Computed values

amorphous indium-zinc oxide (5:1 In:Zn), O atom (bonded to 3 In; to 3 In and 1 Zn without the defect; 3.12 Å from the defect) at an O vacancy (charge +2; the missing O was bonded to 3 In; nearest metals In at 2.2 Å, In at 2.4 Å, In at 2.7 Å, Zn at 2.9 Å and In at 3.4 Å) | LAK on r2SCAN geometries (remark: such values missed their lab check; a learned potential made the glass; the sign means little, as η is near 1) | nuclear quadrupole coupling constant C_Q of ¹⁷O -3.83 MHz